* β-MnO2(100) slab, 11.1 Å film: PBE (remark: not the ground state) E_surf 0.85 J/m²
* Y2ScAlO6(11-20) slab (P-6m2, no. 187), 7.0 Å film: PET-OMat-S (machine-learned potential) E_surf 1.01 J/m²
* LuN(001) slab (Fm-3m, no. 225), 9.5 Å film: SevenNet-l3i5 (machine-learned potential) E_surf 1.12 J/m²
* t-HfO2(100) slab, 14.4 Å film: MACE-MPA-0 (machine-learned potential) E_surf 1.00 J/m²
* WMoGeSi3 (Amm2), (010) surface, 9.2 Å film: PW91 (remark: doubtful: it includes the strain energy of another functional's geometry) E_surf 1.99 J/m²
* orthorhombic MgSiN2(100) slab, 13.2 Å film: PET-OMat-S (machine-learned potential) E_surf 1.86 J/m²
* β-Li5AlO4(010) slab, 9.6 Å film: r2SCAN E_surf 1.15 J/m²
* PdAuIn4Sb4(010) slab (C222, no. 21), 5.9 Å film: LDA (remark: doubtful: it includes the strain energy of another functional's geometry) E_surf 0.60 J/m²
* PtCu5(100) slab (C2/m, no. 12), 20.9 Å film: MACE-MPA-0 (machine-learned potential) E_surf 1.45 J/m²
* YSc2AlN4(010) slab (C2/m, no. 12), 8.0 Å film: PBE E_surf 2.08 J/m²
* VCo2NiSi2(010) slab (P2_1/m, no. 11), 3.5 Å film: PBEsol E_surf 2.42 J/m²
* TiWN(11-20) slab (P3m1, no. 156), 6.0 Å film: PBEsol E_surf 3.00 J/m²
* BaNi2P2(101) slab (I4/mmm, no. 139), 11.3 Å film: PBE E_surf 0.73 J/m²
* α-PbO2-type GeO2(100) slab, 4.3 Å film: r2SCAN E_surf 1.65 J/m²
* ordered NbW0.5Mo0.5(010) slab (Cmmm, no. 65), 6.8 Å film: PBE (remark: doubtful: it includes the strain energy of another functional's geometry) E_surf 2.64 J/m²
* ordered Zr0.5Ti0.5O2(100) slab (C2/m, no. 12), 6.1 Å film: PBE (remark: doubtful: it includes the strain energy of another functional's geometry) E_surf 0.51 J/m²